First-principles data

formula; space group; system; method; remark; result
Y3ONS2; C2/m; F dopant on an O site, in the growth that favours it most; r2SCAN with HSE06 band edges; further charges may be stable; E_form at the VBM (q = 0) 0.38 eV
orthorhombic SrHfO3; Pnma; Co dopant on a Hf site, in the growth that favours it most; r2SCAN with HSE06 band edges; -; "E_form at the VBM (q = +3) -0.73 eV; E_form at the VBM (q = +2) -0.73 eV; E_form at the VBM (q = +1) -0.01 eV; E_form at the VBM (q = 0) 1.23 eV; E_form at the VBM (q = -1) 3.11 eV; E_form at the VBM (q = -2) 6.16 eV"